compound  space group  case  method  remark  result
MnFeGe2  P4/mmm  -1.5% biaxial strain in the (100) plane  N12  -  density of states within about 0.2 eV of the Fermi level 0.751 states/eV per atom; mean Fermi velocity 2.977 10⁵ m/s; spin polarisation near the Fermi level -35.54 %; largest spin moment on one atom 0.606 μB; energy relative to the unstrained cell 6.754 meV/atom; mean in-plane stress, positive in tension -5.834 GPa
CoNi5  P-62m  +2% biaxial strain in the (0001) plane  PBEsol  -  density of states within about 0.2 eV of the Fermi level 1.573 states/eV per atom; spin polarisation near the Fermi level -79.64 %; largest spin moment on one atom 1.806 μB; energy relative to the unstrained cell 10.51 meV/atom; mean in-plane stress, positive in tension 7.896 GPa
Mo₂WGe₂  P4/mbm  -  r2SCAN  -  density of states within about 0.2 eV of the Fermi level 0.724 states/eV per atom; shear modulus (Hill average) 70.15 GPa; Young's modulus (Hill average) 190.9 GPa; elastic constant C11 293.2 GPa; elastic constant C12 224.5 GPa; elastic constant C13 181.3 GPa
Ni₄SnSb  P4mm  +1.5% shear strain between [001] and [110]  PBEsol  -  density of states within about 0.2 eV of the Fermi level 0.674 states/eV per atom; energy relative to the unstrained cell 0.469 meV/atom; shear stress 0.707 GPa
Cu₃AsS₄  P4̄3m  -  MS-B86bl  -  density of states within about 0.2 eV of the Fermi level 0.304 states/eV per atom
Co₄PtAl₅  P4/mmm  +1.6% biaxial strain in the (001) plane  optB88-vdW  -  density of states within about 0.2 eV of the Fermi level 0.498 states/eV per atom
Mo₂RhCo  P4/mmm  -  r2SCAN+rVV10  -  density of states within about 0.2 eV of the Fermi level 0.519 states/eV per atom; mean Fermi velocity 6.300 10⁵ m/s
Ta₂Co  I4/mcm  -0.8% uniaxial strain along [001]  r2SCAN  doubtful: the average over energy may be far from the value at the Fermi level itself, and can even change the other way  density of states within about 0.2 eV of the Fermi level 0.816 states/eV per atom
NbNi2  Fd-3m  -  r2SCAN+SOC  -  density of states within about 0.2 eV of the Fermi level 1.659 states/eV per atom
Hf2Nb2CN  P3m1  on the lattice of Ti2Nb2CN  HSE06  -  density of states within about 0.2 eV of the Fermi level 0.381 states/eV per atom
InAl₂C  P6₃/mmc  -  AM05  -  density of states within about 0.2 eV of the Fermi level 0.133 states/eV per atom
CdPt₅Pd₂  I4/mmm  +1.8% shear strain between [001] and [100]  HSE06  -  density of states within about 0.2 eV of the Fermi level 0.659 states/eV per atom; shear stress 1.188 GPa
Pt2AgCuAl6  P3m1  -  PBEsol  -  density of states within about 0.2 eV of the Fermi level 0.208 states/eV per atom
LuZnSn2  P4/nmm  -  HISS  -  density of states within about 0.2 eV of the Fermi level 0.329 states/eV per atom
Fe₇Pd₃  P3m1  on the lattice of Fe7Co3  vdW-DF2  -  density of states within about 0.2 eV of the Fermi level 1.345 states/eV per atom; spin polarisation near the Fermi level -26.55 %; largest spin moment on one atom 2.601 μB
Os8Al  I4/mmm  -  PBEsol  -  density of states within about 0.2 eV of the Fermi level 1.120 states/eV per atom
Ca₂RhZnO₆  C2/m  -  WC  -  density of states within about 0.2 eV of the Fermi level 0.395 states/eV per atom; spin polarisation near the Fermi level -10.78 %; largest spin moment on one atom 1.127 μB
Ru₂Al₃  I4/mmm  at 7.5 GPa  LDA  -  density of states within about 0.2 eV of the Fermi level 0.257 states/eV per atom
NaVS₂  R3m  +2% uniaxial strain along [11-20], other dimensions held  r2SCAN  not the ground state; doubtful: the cells may be in different spin or electronic states, so their differences needn't come from the stated change  density of states within about 0.2 eV of the Fermi level 0.646 states/eV per atom; mean Fermi velocity 0.998 10⁵ m/s; largest spin moment on one atom 1.895 μB
IrIn2  Fm-3m  -  BLYP  -  density of states within about 0.2 eV of the Fermi level 0.521 states/eV per atom; mean Fermi velocity 7.746 10⁵ m/s; shear modulus (Hill average) 28.28 GPa; Young's modulus (Hill average) 76.46 GPa; elastic constant C11 122.1 GPa; elastic constant C12 67.86 GPa
Al₃Cu₄  I4/mmm  -  LDA (VWN)  -  density of states within about 0.2 eV of the Fermi level 0.197 states/eV per atom
CrV₂CN₂  I4/mmm  -  PBEsol  not the ground state  density of states within about 0.2 eV of the Fermi level 0.810 states/eV per atom; spin polarisation near the Fermi level 10.93 %; shear modulus (Hill average) 158.0 GPa; Young's modulus (Hill average) 398.4 GPa; elastic constant C11 496.4 GPa; elastic constant C12 248.4 GPa
Mo₃CAs  Cmcm  +1.5% biaxial strain in the (001) plane  PBEsol  -  density of states within about 0.2 eV of the Fermi level 0.758 states/eV per atom; energy relative to the unstrained cell 6.882 meV/atom; mean in-plane stress, positive in tension 5.189 GPa
W₂CoAl₃  R3̄m  +3% biaxial strain in the (0001) plane, other dimensions held  r2SCAN  -  density of states within about 0.2 eV of the Fermi level 0.297 states/eV per atom; energy relative to the unstrained cell 34.42 meV/atom; mean in-plane stress, positive in tension 12.82 GPa